Calculated properties

[DFT-r2SCAN] hexagonal Hf2GeC in No. 194: elastic shear modulus = 103 GPa, modulus of elasticity = 257 GPa, transverse contraction ratio = 0.24, crystal density = 11.6 g/cm3, incompressibility K = 165 GPa, universal elastic anisotropy (AU) = 0.09
[DFT-r2SCAN] tetragonal AlPt7Sr2P3 in No. 119: elastic shear modulus = 50.4 GPa, modulus of elasticity = 137 GPa, transverse contraction ratio = 0.36, crystal density = 12.2 g/cm3, incompressibility K = 157 GPa, universal elastic anisotropy (AU) = 0.95
[DFT-r2SCAN] orthorhombic OsBaK2O5 in No. 71: electron density-of-states effective mass = 1.5 m_0, 300 K effective density of conduction-band states NC = 4.4e+19 per cm³, ΔE to next CB (same spin) = 0.73 eV, mh* = 11 m_0, hole DOS effective mass = 13 m_0, effective valence band density of states (300 K) = 1.2e+21 per cm³
[DFT-r2SCAN] hexagonal Ga3In2NiY3 in No. 189: first-neighbor distance r(Ni–Ga) = 2.68 Å, first-neighbor distance r(Y–Ni) = 2.74 Å, first-neighbor distance r(In–Ga) = 2.85 Å
[DFT-r2SCAN] orthorhombic Cr4Mo3W in No. 47: net magnetic moment μ = 0.10 Bohr magnetons per atom
[DFT-r2SCAN] orthorhombic MgBa4Ge2N6 in No. 70: elastic shear modulus = 27.9 GPa, modulus of elasticity = 74.3 GPa, transverse contraction ratio = 0.33, crystal density = 5.54 g/cm3, incompressibility K = 73.6 GPa, universal elastic anisotropy (AU) = 2.1
[DFT-r2SCAN] SmPdSb2 in P4/nmm: B0 = 73 GPa
[DFT-r2SCAN] BaNi2Al in Pmmn (remark: metallic, and in good metals electrons carry most of the heat): K/G = 2.59, longitudinal sound velocity = 3.94 km/s, transverse speed of sound = 1.99 km/s, mean sound velocity vm = 2.23 km/s, θD = 240 K, κ_min = 0.57 W/(m K)
[DFT-r2SCAN] tetragonal Co2CaSiB in No. 107: first-neighbor distance r(Co–B) = 2.00 Å, first-neighbor distance r(Co–Si) = 2.20 Å, first-neighbor distance r(Ca–Co) = 2.97 Å
[DFT-r2SCAN] tetragonal Pt2DyGe2 in No. 129: color coordinate L* = 75, CIELAB red-green coordinate a* = 7, CIELAB yellow-blue coordinate b* = 11, CIE 1976 a,b chroma = 13
[r2SCAN+rVV10 shifted to the HSE06 gap] orthorhombic C12H16Cu2N8 in No. 43: direct-transition absorption onset at α = 1 × 10⁴ cm⁻¹ = 4.33 eV, calculated absorption onset energy minus bandgap = 0.07 eV, direct-transition absorption onset at α = 10 × 10⁴ cm⁻¹ = 5.26 eV, 589 nm absorption coefficient due to k-conserving transitions = 0.00 per μm, limiting efficiency of a 0.5-micrometre-thick solar cell based on the direct absorption spectrum = 0.0 %
[r2SCAN+rVV10] monoclinic C15H17NO4 in No. 4: cell volume per atom = 8.7 Å3/atom